Simulation summary

Li1 Pt1 Ti1 Tl1 [F$\bar{4}$3m, No. 216]; PBEsol; direction-averaged hole mass m$_{h}$ (harmonic mean): 0.904 m_0; Voigt–Reuss–Hill shear modulus: 47.78 GPa; Young's modulus (Voigt–Reuss–Hill average): 127.8 GPa; c$_{11}$: 162.2 GPa; c$_{12}$: 116.2 GPa
Cd1 La2 O6 Pb1 [R3, No. 146]; PBEsol (remark: doubtful); direction-averaged hole mass m$_{h}$ (harmonic mean): 2.187 m_0
Al3 As2 P1 [Imm2, No. 44]; LDA; direction-averaged hole mass m$_{h}$ (harmonic mean): 0.273 m_0
Ag2InGaBr4I4 [P1]; LDA (remark: doubtful); direction-averaged hole mass m$_{h}$ (harmonic mean): 1.094 m_0
Na2AgTlBr5Cl [P1]; r2SCAN (remark: doubtful); direction-averaged hole mass m$_{h}$ (harmonic mean): 1.328 m_0
Hg1 Pb3 S2 Te2 [P3m1, No. 156]; r2SCAN (remark: doubtful: the gap is so narrow that the bands may be inverted); direction-averaged hole mass m$_{h}$ (harmonic mean): 0.592 m_0
Ga1 In1 Se4 Zn1 [I$\bar{4}$, No. 82]; PBEsol; direction-averaged hole mass m$_{h}$ (harmonic mean): 0.236 m_0; Voigt–Reuss–Hill shear modulus: 22.52 GPa; Young's modulus (Voigt–Reuss–Hill average): 56.76 GPa; Γ-point frequency of the computational cell's topmost phonon branch: 257.1 cm^-1; E$_{mix}$ (ref. ZnIn$_{2}$Se$_{4}$ and ZnGa$_{2}$Se$_{4}$, both I$\bar{4}$2m): -1.589 meV per atom; ν$_{H}$: 0.260
Cs2 Pb1 S4 Th1 [P2/m, No. 10]; r2SCAN (remark: doubtful); direction-averaged hole mass m$_{h}$ (harmonic mean): 0.610 m_0
Bi2 S6 Sb1 Sc1 [P1, No. 1]; PBEsol (remark: doubtful); direction-averaged hole mass m$_{h}$ (harmonic mean): 1.008 m_0
Be1 Mg1 P4 Si2 [I$\bar{4}$, No. 82]; TASK; direction-averaged hole mass m$_{h}$ (harmonic mean): 0.433 m_0
SrYInSnO6 [R3]; r2SCAN+D3(BJ)-ATM (remark: doubtful); direction-averaged hole mass m$_{h}$ (harmonic mean): 2.584 m_0
Al1 As2 Ga4 P3 [R3m, No. 160]; r2SCAN; direction-averaged hole mass m$_{h}$ (harmonic mean): 0.200 m_0
Au2 Ba4 O4 S4 Sr1 [Immm, No. 71]; r2SCAN (remark: doubtful); direction-averaged hole mass m$_{h}$ (harmonic mean): 0.812 m_0
Al1 H5 Li2 [P4/mmm, No. 123]; LDA; direction-averaged hole mass m$_{h}$ (harmonic mean): 0.710 m_0
MgZn3Se4 [P-43m]; r2SCAN+D4; direction-averaged hole mass m$_{h}$ (harmonic mean): 0.341 m_0
Cl4 Cs1 Mg1 Rb1 [I4mm, No. 107]; HSE06 (remark: doubtful); direction-averaged hole mass m$_{h}$ (harmonic mean): 2.882 m_0
Ba2 Ca1 Pb1 S4 [P2/m, No. 10]; PBEsol (remark: doubtful); direction-averaged hole mass m$_{h}$ (harmonic mean): 0.589 m_0
CaTlSbI4Br2 [C2]; PBEsol; direction-averaged hole mass m$_{h}$ (harmonic mean): 1.530 m_0; Voigt–Reuss–Hill shear modulus: 4.67 GPa; Young's modulus (Voigt–Reuss–Hill average): 12.62 GPa; ν$_{H}$: 0.352; polycrystalline P-wave velocity: 2.084 km s⁻¹
Li1 Sb1 Sr1 [P4/nmm, No. 129]; SOGGA (remark: doubtful); direction-averaged hole mass m$_{h}$ (harmonic mean): 0.252 m_0
LiZrRhGe [F-43m]; LMBJ; direction-averaged hole mass m$_{h}$ (harmonic mean): 0.991 m_0
MnZn3Te4 [P-42m]; LDA; direction-averaged hole mass m$_{h}$ (harmonic mean): 0.303 m_0; largest local magnetic moment (spin contribution): 4.654 μB
Pb4 S1 Se2 Te1 [P4/mmm, No. 123]; BLYP; direction-averaged hole mass m$_{h}$ (harmonic mean): 0.192 m_0
C5 Si4 Ti1 [I$\bar{4}$, No. 82]; mBJ (remark: doubtful); direction-averaged hole mass m$_{h}$ (harmonic mean): 1.358 m_0
K2 La2 S1 Se3 [P3m1, No. 156]; r2SCAN (remark: doubtful); direction-averaged hole mass m$_{h}$ (harmonic mean): 0.858 m_0
Al3 In1 P2 Sb2 [Cm, No. 8]; r2SCAN; direction-averaged hole mass m$_{h}$ (harmonic mean): 0.294 m_0; Γ-point frequency of the computational cell's topmost phonon branch: 390.1 cm^-1
Ga4 Mg1 O8 Zn1 [F$\bar{4}$3m, No. 216]; PBEsol (remark: doubtful); direction-averaged hole mass m$_{h}$ (harmonic mean): 2.356 m_0
AsFCl2 [Cm]; rVV10; direction-averaged hole mass m$_{h}$ (harmonic mean): 1.653 m_0; Voigt–Reuss–Hill shear modulus: 5.65 GPa; Young's modulus (Voigt–Reuss–Hill average): 14.51 GPa; ν$_{H}$: 0.283
In3AlP3Sb [R3m]; MN15-L; direction-averaged hole mass m$_{h}$ (harmonic mean): 0.227 m_0
Br4 Cl1 I1 In2 [P1, No. 1]; MS0 (remark: doubtful); direction-averaged hole mass m$_{h}$ (harmonic mean): 1.535 m_0
La2 N4 W1 [Fddd, No. 70]; r2SCAN+D3(BJ); direction-averaged hole mass m$_{h}$ (harmonic mean): 1.296 m_0
Cs2PtP2 [Cmcm]; SCAN+rVV10 (remark: doubtful); direction-averaged hole mass m$_{h}$ (harmonic mean): 0.620 m_0
Li2 P1 Rb1 S4 [I$\bar{4}$2m, No. 121]; r2SCAN; direction-averaged hole mass m$_{h}$ (harmonic mean): 2.152 m_0